Simulation summary

monocalcium aluminate (P21/m, no. 11), point defect Ni_Ca, 1/4 substitution by HSE06 -> unit cell dimension a 5.563 angstrom, b lattice parameter 3.757 angstrom, cell length c 7.003 angstrom, change in average atomic volume -0.928 %
MgRuPb2O6 (C2/m), Ga substituting for Pb, 1 in 6 by PBEsol -> density of states within about 0.4 eV of the Fermi energy 0.371 states/eV per atom, spin polarization near the Fermi level 0.19 %, total magnetization of the cell 5.068 Bohr magnetons, largest on-site spin moment 1.278 Bohr magnetons
PdAgCu4Sn2 (Pm, no. 6), point defect Pd_Ag^{0}, supercell size: 32 atoms by PBEsol -> density of states within about 0.4 eV of the Fermi energy 0.322 states/eV per atom
ZrTeS4, point defect Te_Zr^{0} in a sheet, supercell size: 36 atoms by HISS -> ionization potential (IP) 6.71 eV